DFT results

We ran r²SCAN+rVV10 on CaLaIr4Be4 (P4/mmm) and found that its electric field gradient V$_{zz}$ at the La site is -23.52 10²¹ V/m², its La quadrupolar asymmetry parameter η$_Q$ is 0.00, its frequency of the ¹³⁹La ±5/2 ↔ ±7/2 NQR transition is 25.10 MHz and its ¹³⁹La quadrupolar coupling constant is 117.14 MHz.
When cubic La$_4$NTe$_4$ (P-43m) (element: La) is calculated with r²SCAN+rVV10, the electric field gradient V$_{zz}$ at the La site is -18.84 10²¹ V/m², the La quadrupolar asymmetry parameter η$_Q$ is 0.00, the ¹³⁹La quadrupolar coupling constant is 93.83 MHz and the frequency of the ¹³⁹La ±5/2 ↔ ±7/2 NQR transition is 20.11 MHz.
We ran r²SCAN+rVV10 on tetragonal LaRu$_2$Ge$_2$ (I4/mmm) and found that its electric field gradient V$_{zz}$ at the La site is -18.87 10²¹ V/m², its La quadrupolar asymmetry parameter η$_Q$ is 0.00 and its frequency of the ¹³⁹La ±5/2 ↔ ±7/2 NQR transition is 20.15 MHz.
When tetragonal CaLaRu$_4$Be$_4$ (P4/mmm) is calculated with r²SCAN+rVV10, the electric field gradient V$_{zz}$ at the La site is -8.98 10²¹ V/m², the La quadrupolar asymmetry parameter η$_Q$ is 0.00, the frequency of the ¹³⁹La ±5/2 ↔ ±7/2 NQR transition is 9.59 MHz and the ¹³⁹La quadrupolar coupling constant is 44.75 MHz.